1. triclinic In$_2$HgNa$_2$I$_6$ in P-1, triclinic: r2SCAN+rVV10 formation energy -0.79 eV per atom
2. triclinic SrCuMgP$_2$O$_8$ in P-1, triclinic: r2SCAN+U formation energy -2.66 eV per atom